DFT results

compound	space group	case	functional	remark	result
rhombohedral Sr$_2$PtNi$_3$	R$\bar{3}$m, rhombohedral	-	SCAN+rVV10	doubtful: it includes the strain energy of another functional's geometry	energy of formation -0.25 eV/atom
Ba2CaAu	Amm2	-	r2SCAN+SOC	-	calculated band gap 0.00 eV
tetragonal SnPbTi$_2$O$_6$	I4mm, tetragonal	-	vdW-DF2	-	energy of formation -2.65 eV/atom
tetragonal LaCoNiP$_2$	I$\bar{4}$m2, tetragonal	+2% (001) biaxial strain, out-of-plane dimension fixed	HSE	-	calculated band gap 0.00 eV
tetragonal ordered In$_{0.5}$Ga$_{0.5}$N	P$\bar{4}$m2, tetragonal	ε$_{biax}$ = -1% in the (100) plane	r²SCAN	-	energy relative to the unstrained cell 2.825 meV/atom; mean in-plane stress, positive in tension -3.305 GPa
monoclinic Ag$_3$AuAl	Cm, monoclinic	-	HISS	-	density of states within about 0.4 eV of the Fermi level 0.232 states/eV per atom; energy of mixing from Au4Al and Ag4Al in the I4/m structure -29.70 meV/atom
TiAuZn4	P6/mmm	on the lattice of ZrAuZn4	r²SCAN	-	density of states within about 0.2 eV of the Fermi level 0.509 states/eV per atom; Drude plasma energy (mean over directions) 4.772 eV; Drude plasma energy (in the basal plane) 4.256 eV; Drude plasma energy (along c) 5.665 eV; resistivity times mean free path, ρλ (mean over directions) 11.99 10⁻¹⁶ Ω m²; resistivity times mean free path, ρλ (in the basal plane) 13.93 10⁻¹⁶ Ω m²
orthorhombic ordered Zr$_{0.5}$Hf$_{0.5}$N	Pmma, orthorhombic	-	GGA-PBEsol	-	density of states within about 0.2 eV of the Fermi level 0.265 states/eV per atom; shear modulus (Hill average) 164.4 GPa; Young's modulus (Hill average) 410.5 GPa; Poisson's ratio (Hill average) 0.248; longitudinal speed of sound in a polycrystal 6.789 km/s; transverse speed of sound in a polycrystal 3.928 km/s